{"compound": "MgHgTe2", "space_group": "#115", "method": "r²SCAN+rVV10 and r²SCAN", "largest squared electromechanical coupling factor for thickness-shear vibration [%]": 0.7, "thin-film piezo coefficient e31f (max.) [C/m2]": 0.16, "maximum energy harvesting figure of merit [GPa]": 0.25}
{"compound": "tetragonal Mg2TiO4", "method": "r2SCAN", "largest squared electromechanical coupling factor for thickness-shear vibration [%]": 0.0, "thin-film piezo coefficient e31f (max.) [C/m2]": 0.06, "maximum energy harvesting figure of merit [GPa]": 0}